{"compound": "Cd3BeS4", "space_group": "P-43m", "system": "(100)-oriented surface", "method": "r2SCAN+rVV10", "surface energy σ [J m⁻²]": 0.83}
{"compound": "K4ZrSe4", "space_group": "P42/nmc", "system": "(110)-oriented surface", "method": "r2SCAN+rVV10", "semilocal ionization energy [eV]": 4.60, "electron affinity Eea calculated with a semilocal XC functional [eV]": 1.38}
{"compound": "Ti3MoNi", "space_group": "Cmcm", "system": "(010)-oriented surface", "method": "DFT (r2SCAN)", "r2SCAN molecular adsorption energy of H2O [eV]": -0.85}
{"compound": "Ti2Ni3Zn", "space_group": "P63/mmc", "system": "(10-12)-oriented surface", "method": "DFT (r2SCAN)", "surface energy σ [J m⁻²]": 2.06}
{"compound": "Ta3Cu2", "space_group": "I4/mmm", "system": "(105)-oriented surface", "method": "r2SCAN+rVV10", "surface energy σ [J m⁻²]": 2.81}
{"compound": "ZnIn2SeS3", "space_group": "P2/m", "method": "an optimally tuned hybrid (PBE-based)", "SR exact-exchange weight from optimal tuning [%]": 35.0, "Wannier spread Ω of the orbital used for tuning [Å²]": 2.39}
{"compound": "NbW5", "space_group": "Cmmm", "system": "H in an interstitial position", "method": "DFT (r2SCAN)", "Eb of one added H atom [eV]": -0.48, "volume occupied by a single inserted H atom [Å^3]": 3.3, "H-induced change in net cell magnetic moment (one atom added) [μ_B]": 0.00}
{"compound": "OsAl31Sb8As24", "space_group": "Cm", "method": "r2SCAN+rVV10", "volumetric mass density [g/cm3]": 4.07, "energy above the convex hull of competing phases [meV atom⁻¹]": 95, "cohesive energy of the solid [eV/atom]": 3.87}